ilmenite-type magnesium metastannate in R-3, no. 148
functional: TASK
excess of the minimum direct energy gap over E_g (DFT, TASK functional): 0.18 eV

BeZnGe2As4 in I-4, no. 82
functional: TASK
excess of the minimum direct energy gap over E_g (DFT, TASK functional): 0.33 eV

potassium holmium copper selenide KHo2CuSe4 in Cmcm, no. 63
functional: TASK
remark: 4f levels left out
excess of the minimum direct energy gap over E_g (DFT, TASK functional): 0.12 eV

MgGa2Se2S2 in R-3m
functional: TASK
excess of the minimum direct energy gap over E_g (DFT, TASK functional): 0.00 eV

CuHg2GaS4 in I-4
functional: TASK
excess of the minimum direct energy gap over E_g (DFT, TASK functional): 0.00 eV

Mg2CdZnSe4 in I-42m
functional: TASK
excess of the minimum direct energy gap over E_g (DFT, TASK functional): 0.00 eV

calcium indium telluride Ca2In2Te5 in P-3m1, no. 164
functional: TASK
excess of the minimum direct energy gap over E_g (DFT, TASK functional): 0.00 eV

Ca2GaPN4 in Pmn21
functional: TASK
excess of the minimum direct energy gap over E_g (DFT, TASK functional): 0.00 eV

barium calcium magnesium antimonide BaCaMgSb2 in Cmc2_1, no. 36
functional: TASK
excess of the minimum direct energy gap over E_g (DFT, TASK functional): 0.23 eV

titanium tin oxide TiSn2O4 in P4_2/mbc, no. 135
functional: TASK
excess of the minimum direct energy gap over E_g (DFT, TASK functional): 0.05 eV

ordered ZnGeAs0.5P1.5 in C2, no. 5
functional: TASK
excess of the minimum direct energy gap over E_g (DFT, TASK functional): 0.34 eV

Rb2SnAs2 in Ibam
functional: TASK
excess of the minimum direct energy gap over E_g (DFT, TASK functional): 0.11 eV